Compound & Space group & Functional & Remark & Energy of mixing ΔE$_{mix}$ (reference states: RuAl and RuGe, both in space group Pm$\bar{3}$m) [meV/atom] \\
\hline
Ru$_2$AlGe & P4/mmm & GGA-PBEsol & doubtful: the cell and its end members may not have kept one structure & -37.50 \\